DFT results

[hybrid DFT (HSE06)] L21 Co2TiGe: density of states within about 0.2 eV of the Fermi energy = 0.122 states/eV per atom, spin polarisation near the Fermi level = 99.98 %, largest atomic spin magnetic moment = 1.387 μ_B
[OFR2] TiS (titanium monosulphide) in P-6m2, #187: density of states within about 0.4 eV of the Fermi energy = 0.299 states/eV per atom
[hybrid DFT (HSE06)] C15 Cr2Nb, Sn substituting for Nb, substituted fraction x = 1/8: substitutional energy = -0.18 eV
[r2SCAN+D4] Rb2TeCl2Br4 in I4/m, #87, (101) surface, 12.2 Å thick film: electron affinity = 3.77 eV
[DFT (PBEsol)] Ni5Pt5Co2Fe4 in Amm2, #38, Ag substituting for Pt (next to 2 Co, 4 Fe, 2 Ni and 4 Pt), substituted fraction x = 1/10: density of states within about 0.4 eV of the Fermi energy = 0.870 states/eV per atom, spin polarisation near the Fermi level = -51.25 %, total magnetization of the cell = 39.98 μ_B, largest atomic spin magnetic moment = 2.987 μ_B
[hybrid DFT (HSE06)] PdAg3 in P63/mmc, neutral Ag-on-Pd antisite, 24-atom cell: density of states within about 0.4 eV of the Fermi energy = 0.199 states/eV per atom
[optB88-vdW] Mn (elemental manganese) in Cmcm, #63, (010) surface, 13.7 Å thick film (remark: doubtful: it includes the strain energy of another functional's geometry): specific surface energy = 3.35 J/m^2
[rev-vdW-DF2] SnRb2Br2Cl4 in I4/mmm, #139: electron effective mass m* = 0.38 m_0
[vdW-DF2] 1T-titanium(IV) selenide, Te substituting for Ti, substituted fraction x = 1/9 (remark: doubtful: it includes the strain energy of another functional's geometry): substitutional energy = 4.42 eV
[GFN1-xTB (tight binding)] ordered Ge3.5Si1.5C2 in Cm, #8, neutral Ge on the Si site (next to 3 Ge and 1 Si), 42-atom simulation cell: density of states within about 0.4 eV of the Fermi energy = 0.129 states/eV per atom
[optB88-vdW] Sn4Rh6La in P-6m2, #187: density of states within about 0.4 eV of the Fermi energy = 0.500 states/eV per atom
[DFT (PBEsol)] InRh2Mn in Fm-3m, #225, Zn substituting for In, substituted fraction x = 1/8 (remark: not the ground state): substitutional energy = 0.31 eV